Computed values

Task: estimate the r2SCAN meta-GGA result for Y5Zn2Sb in No. 140.
Answer: width of the hyperbolic region 0.00 eV and interband ε2 averaged over 800–2500 nm 37

Task: estimate the r2SCAN meta-GGA result for HfCu6Al6 in Immm.
Answer: width of the hyperbolic region 0.00 eV and interband ε2 averaged over 800–2500 nm 35

Q: What does r2SCAN meta-GGA give for In3Ga8Al3 in Immm?
A: The width of the hyperbolic region is 0.00 eV and the interband ε2 averaged over 800–2500 nm is 122.

Task: estimate the r2SCAN meta-GGA result for HfZr2Au in P4mm.
Answer: width of the hyperbolic region 0.00 eV and interband ε2 averaged over 800–2500 nm 47

Task: estimate the r²SCAN+rVV10 result for titanium diselenide in No. 166.
Answer: width of the hyperbolic region 0.06 eV and interband ε2 averaged over 800–2500 nm 14

Task: estimate the r2SCAN meta-GGA result for ZrInGa2 in No. 123.
Answer: width of the hyperbolic region 0.00 eV and interband ε2 averaged over 800–2500 nm 34

Q: What does r2SCAN meta-GGA give for V3W3Mo2 in No. 71?
A: The width of the hyperbolic region is 0.00 eV and the interband ε2 averaged over 800–2500 nm is 38.

Q: What does r2SCAN meta-GGA give for CaIn3Sn in No. 63?
A: The width of the hyperbolic region is 0.00 eV and the interband ε2 averaged over 800–2500 nm is 60.

Task: estimate the r2SCAN meta-GGA result for Mg2AuIn8 in No. 123.
Answer: width of the hyperbolic region 0.00 eV and interband ε2 averaged over 800–2500 nm 77

Task: estimate the r²SCAN+rVV10 result for AgTe2Se3 in No. 139.
Answer: width of the hyperbolic region 0.43 eV and interband ε2 averaged over 800–2500 nm 61

Task: estimate the r2SCAN meta-GGA result for In4Ga4Sn in No. 139.
Answer: width of the hyperbolic region 0.00 eV and interband ε2 averaged over 800–2500 nm 53

Q: What does r2SCAN meta-GGA give for W7Co6 in No. 166?
A: The width of the hyperbolic region is 0.00 eV and the interband ε2 averaged over 800–2500 nm is 72.

Task: estimate the r2SCAN meta-GGA result for RhZn2 in No. 63.
Answer: width of the hyperbolic region 0.00 eV and interband ε2 averaged over 800–2500 nm 26

Q: What does r2SCAN meta-GGA give for Pt6CuAl5 in Immm?
A: The width of the hyperbolic region is 0.00 eV and the interband ε2 averaged over 800–2500 nm is 37.

Task: estimate the r2SCAN meta-GGA result for Fe3Sn in No. 59.
Answer: width of the hyperbolic region 0.00 eV and interband ε2 averaged over 800–2500 nm 33

Task: estimate the r²SCAN+rVV10 result for Sr2RhGa in No. 160.
Answer: width of the hyperbolic region 0.00 eV and interband ε2 averaged over 800–2500 nm 21